MnCuGa (space group P6_3/mmc), iron replacing copper, sublattice concentration 1/12
functional: DFT (r2SCAN)
density of states within about 0.4 eV of the Fermi energy: 0.486 states/eV per atom
degree of spin polarisation around EF: -36.67 %
maximum local spin moment: 3.424 Bohr magnetons

Ta5Nb4Pt, (110)-cut slab, film thickness ~9 Å, {110}-oriented with respect to the parent cubic axes, Hf in place of the outermost Nb
functional: DFT (r2SCAN)
density of states within about 0.2 eV of the Fermi energy: 1.192 states/eV per atom

clinopyroxene NaFeGe2O6(001) surface, film 7.9 angstroms in thickness
functional: hybrid DFT (HSE06)
remark: not the ground state
maximum local spin moment: 4.176 Bohr magnetons

ZrPdAg (space group P6_3/mmc)
functional: DFT (r2SCAN)
V/N: 18 Å³/atom

rock-salt TaC (space group Fm-3m), Si substituting for C, 1 in 27
functional: r2SCAN+D3(BJ)-ATM
density of states within about 0.4 eV of the Fermi energy: 0.301 states/eV per atom

In4N3P (space group P3m1), neutral nitrogen vacancy (site 3 of 3), relative to the pure elements, supercell of 32 atoms
functional: DFT (r2SCAN)
defect formation energy: 1.8 eV

Hf2Zn (space group I4/mmm), tantalum replacing hafnium, sublattice concentration 1/18
functional: hybrid DFT (HSE06)
substitution energy: 0.7 eV

cubic strontium titanate (space group Pm-3m), arsenic replacing titanium, sublattice concentration 1/8
functional: DFT (r2SCAN)
lattice parameter a: 3.894 angstrom
relative change in volume per atom: -1.009 %

Co2Sb3(10-11) surface (space group R-3c), film 7.9 angstroms in thickness
functional: r2SCAN+rVV10
WF: 4.7 eV

Sr2SbSnAs (space group P-1), selenium replacing arsenic, sublattice concentration 1/6
functional: hybrid DFT (HSE06)
calculated max. energy gap near EF: 0.608 eV
calculated HOMO-LUMO gap: 0.000 eV

WPd2Ag(110) surface (space group P4/mmm), film 5.9 angstroms in thickness
functional: HSE12s
calculated band gap Eg: 0.0 eV

calcium orthostannate (Ca2SnO4) (space group Pbam), niobium replacing tin, sublattice concentration 1/4
functional: DFT (r2SCAN)
lattice parameter a: 5.722 angstrom
lattice constant b: 9.672 angstrom
lattice constant c: 3.288 angstrom
mean dopant-site bond length (CN = 6): 2.086 angstrom
relative change in volume per atom: -0.174 %

Zr2CuTe4 (space group Fd-3m), neutral zirconium-on-copper antisite defect, relative to the pure elements, supercell of 28 atoms
functional: hybrid DFT (HSE06)
remark: doubtful: it includes the strain energy of another functional's geometry
defect formation energy: 1.1 eV

Al4As3Sb (space group I2_12_12_1), tin replacing antimony, sublattice concentration 1/4
functional: DFT (r2SCAN)
remark: doubtful
total spin magnetic moment of the cell: 0.185 Bohr magnetons
maximum local spin moment: 0.037 Bohr magnetons

Y2Pd5PtSi (space group Cm)
functional: PET-MAD-S 1.6 (machine-learned potential)
remark: doubtful: the cell and its end members may not have kept one structure
mixing energy relative to Y2Pt6Si and Y2Pd6Si in the R-3m structure: -9.812 meV atom⁻¹

Co2Ni2Ge3Si5 (space group Cm)
functional: DFT-PBEsol
bulk modulus B0: 159 GPa

VCo2NiSi5 (space group Imm2), (100) surface, 5.6 Å film
functional: DFT (LDA)
density of states within about 0.2 eV of the Fermi energy: 0.563 states/eV per atom

Co3PtNi3 (space group P63/m)
functional: hybrid DFT (HSE06)
net magnetization: 1.3 μB/atom

RuSnSe(010) surface (space group P2_1/c), film 9.4 angstroms in thickness
functional: PET-OMAD-S (machine-learned potential)
surface formation energy: 0.9 J/m²

Fe2Pt3Ni3 (space group F222)
functional: hybrid DFT (HSE06)
remark: doubtful: the cells may be in different spin or electronic states, so their differences needn't come from the stated change
density of states within about 0.4 eV of the Fermi energy: 0.236 states/eV per atom
degree of spin polarisation around EF: -28.60 %

MnFeAl(110) surface (space group I4mm), film 9.4 angstroms in thickness
functional: PBEsol+DMFT
largest local d moment surviving at long times in the paramagnet: 1.637 Bohr magnetons
maximum equal-time d-shell moment: 2.540 Bohr magnetons
quasiparticle mass enhancement factor m*/mb: 2.446

UOs2 (space group P63/mmc), La substituting for U, 25% La
functional: hybrid DFT (HSE06)
density of states within about 0.4 eV of the Fermi energy: 0.772 states/eV per atom
degree of spin polarisation around EF: 15.31 %
total spin magnetic moment of the cell: 4.672 Bohr magnetons
maximum local spin moment: 1.899 Bohr magnetons

Ca2Pt2Pd2P3 (space group I-4m2), (100) surface, 8.2 Å film
functional: DFT-PBEsol
density of states within about 0.2 eV of the Fermi energy: 0.495 states/eV per atom

Ca2SnSe4(010) surface (space group Pbam), film 17.5 angstroms in thickness
functional: hybrid DFT (HSE06)
average nearest-neighbor distance: 2.744 angstrom
film thickness (nucleus to nucleus): 16.85 angstrom
closest atom–atom distance: 2.599 angstrom